Calculated properties

With ωB97M-V//r2SCAN+rVV10, we obtain for NH2 on β-Si3N4(0001) (6.0 Si-H/nm², 6.0 NH/nm²) (coverage 0.67 per nm², reacted: its N on 1 Si, H came loose from the slab, and in the surface 1 Si-H bond opened) (remark: not checked against measurements; other products may be lower) a reactive adsorption energy from the gas (negative if exothermic) of -0.84 eV.